First-principles data

Task: estimate the r2SCAN+rVV10 result for GeNbRh [F-43m].
Answer: theoretical E_g (direct) 1.29 eV

Task: estimate the BSE on r2SCAN result for F5NaO2W [Fmm2].
Answer: O K-edge linear dichroism 15.21 Mb and redshift of the first oxygen K-edge peak from the conduction band onset by the Bethe-Salpeter equation 4.4 eV

Q: What does DFT (r2SCAN) give for GeMnN2 [I-42d]?
A: The volume per atom is 11.8 Å³ per atom.

Task: estimate the Boltzmann equation in r2SCAN+rVV10 result for TlAu2InTe4 [I222] (temperature: 300).
Answer: ⟨Γ/ω⟩ (phonon BTE, r2SCAN, 300 K) 13.40 %

Q: What does DFT (r2SCAN) give for BaLaTe3Th [P3m1]?
A: The rigidity modulus is 20 GPa and the elastic modulus (E) is 54 GPa.

Q: What does DFT (r2SCAN) give for Ti3In [I4/mmm]?
A: The Fermi velocity is 2.28 10⁵ m/s.

Q: What does DFT (r2SCAN) give for zinc-blende GeC [F-43m]?
A: The volume per atom is 11.9 Å³ per atom.

As measured, Fe2O5Sr2 (Ima2) has a formation enthalpy of -509.6 kcal/mol (298 K).
Q: What does DFT (r2SCAN) give for Fe2O5Sr2 [Ima2]?
A: The formation energy is -2.40 eV atom⁻¹.

Task: estimate the DFT (r2SCAN) result for BaBi2O6 [P-31m].
Answer: lattice thermal conductivity along the most conductive direction at room temperature (BTE, r2SCAN) 4.95 W/m·K

Task: estimate the Boltzmann equation in r2SCAN, with S's mass set to 79 result for PdPtS2 [Pmmm] (temperature: 300, mass of: S, mass: 79.0).
Answer: orientation-averaged phonon thermal conductivity at room temperature from the Boltzmann transport equation using r²SCAN and a modified mass for one element 37.19 W/m·K, phonon thermal conductivity κ_ph in the highest-κ direction at room temperature, from the Boltzmann equation with r2SCAN and a modified mass for one element 50.05 W/m·K, r2SCAN BTE phonon thermal conductivity κ_ph in the direction of poorest heat conduction at room temperature, with one element assigned a different mass 28.88 W/m·K, r2SCAN-BTE phonon thermal conductivity anisotropy factor (highest/lowest direction) at room temperature after changing the atomic mass of one element 1.73, r2SCAN BTE isotope-pure κ_ph at room temperature, averaged over directions, with one element assigned a different mass 38.27 W/m·K and mean relative phonon linewidth at room temperature (BTE, r2SCAN, one element's mass changed) 0.40 %

Q: What does DFT (r2SCAN) give for B4Cs5O12Sc2Tl [P-1]?
A: The electronic contribution to the dielectric constant from r2SCAN is 2.87.

Task: estimate the DFT (r2SCAN) result for Ni20P6Ti3 [R3m].
Answer: rigidity modulus 54 GPa and elastic modulus (E) 149 GPa

Q: What does DFT (r2SCAN) give for O6PbSn2 [P42/mnm]?
A: The electronic contribution to the dielectric constant from r2SCAN is 4.99.

Task: estimate the DFT (r2SCAN) result for Li2N4YZr2 [R-3m].
Answer: formation energy -1.60 eV atom⁻¹

Task: estimate the DFT (r2SCAN) result for HgK2Sn [Cmcm].
Answer: formation energy -0.33 eV atom⁻¹

Q: What does DFT (r2SCAN) give for the (0001) surface plane of Al6La3O10Si6SrTh4 [R3m]?
A: The specific surface energy is 0.99 J/m².

Q: What does DFT (r2SCAN) give for N8NbZr7 [Fm-3m]?
A: The B_0 is 269 GPa.

Task: estimate the hybrid DFT (HSE06) result for MoO4Sn [Cmmm].
Answer: theoretical bandgap 1.05 eV

Task: estimate the r2SCAN+rVV10 result for the (100) surface of AgInSnSe4 [I-4].
Answer: ionisation energy 6.00 eV

Task: estimate the r2SCAN+rVV10 result for InPRb [C2/m].
Answer: volume per atom 28.4 Å³ per atom

Q: What does DFT (r2SCAN) give for Ge2In4MgP8Zn [P-42m]?
A: The theoretical energy gap including spin-orbit interaction is 1.43 eV.

Task: estimate the HSE06+D3 result for Hf3Ni3ScTe8Tl [P3m1] (remark: without scattering by electrons).
Answer: isotropic average of κ_l at room temperature in the absence of isotopic disorder (HSE06 Boltzmann transport calculation) 3.30 W/m·K

Q: What does DFT (r2SCAN) give for TaW2 [P-3m1]?
A: The net magnetic moment μ is 0.00 μ_B/atom.

Task: estimate the DFT (r2SCAN) result for C7Hf4Sc2 [I4/mmm].
Answer: volume per atom 12.1 Å³ per atom

Q: What does PBEsol against the same mixture give for B2CsHfO9RbW [P21] (compare: mixture)?
A: The ΔE vs. competing-phase mixture (PBEsol) is 36 meV/atom.

Q: What does HSE06+D3, of the electrons alone, at long wavelengths give for Bi2SeTe2 [R-3m]?
A: The birefringence is 0.650 and the index of refraction (n) is 4.985.

Task: estimate the r2SCAN+rVV10 result for the (0001) surface plane of Hg2Sn [P-3m1].
Answer: vacuum work function 4.20 eV

Task: estimate the DFT (r2SCAN) result for the (10-11) surface plane of C3Ga2Ti5 [R-3m].
Answer: specific surface energy 2.29 J/m²

Task: estimate the DFT (r2SCAN) result for F3O9Ta3TeTl2 [P213].
Answer: volume per atom 15.8 Å³ per atom

Q: What does r2SCAN, with independent particles give for C3La3Mo [P63/m]?
A: The film k at 193 nm is 1.60 and the n (film, λ = 193 nm) is 1.75.

Task: estimate the r2SCAN+rVV10 result for AsHg2P3 [Pc].
Answer: volumetric mass density 6.65 g/cm³, energy relative to competing phases 26 meV/atom and atomization energy per atom 2.50 eV atom⁻¹

Task: estimate the r2SCAN+rVV10 result for Cs2Pd3Se6Sn [R-3m].
Answer: B_0 29 GPa